DFT results

Experiment gives CaNb2O6 (Pbcn) a density of 4.7 g/cm³ (orthorhombic, single crystal, directly measured, not X-ray, direct density measurement). At the DFT (r2SCAN) level, CaNb2O6 in Pbcn shows a shear modulus μ of 54.8 GPa, a Young's modulus of elasticity of 141 GPa, a lateral contraction ratio ν of 0.28, a ρ_calc of 4.72 g/cm^3, a bulk modulus of 99.8 GPa and a universal anisotropy index (5G_V/GR + KV/KR − 6) of 0.45.
At the DFT (r2SCAN) level, tetragonal CoNi3 in I4/mmm, no. 139 shows a shear modulus μ of 105 GPa, a Young's modulus of elasticity of 272 GPa, a lateral contraction ratio ν of 0.29, a ρ_calc of 9.22 g/cm^3, a bulk modulus of 218 GPa and a universal anisotropy index (5G_V/GR + KV/KR − 6) of 1.1.